orthorhombic AgNi3 (Cmmm, No. 65) | MACE-MPA-0 (machine-learned potential) | shear modulus (Hill average) 67.24 GPa | Young's modulus (Hill average) 176.9 GPa | Poisson's ratio (Hill average) 0.316 | longitudinal speed of sound in a polycrystal 5.172 km/s | transverse speed of sound in a polycrystal 2.685 km/s | elastic Debye temperature 384.1 K